First-principles data

Crystal	Space group	Theory	Softest optical mode frequency at q = 0 (negative if unstable) [cm^-1]
Mo3InTe3	P63/m	PET-OMAD-S (machine-learned potential)	36.08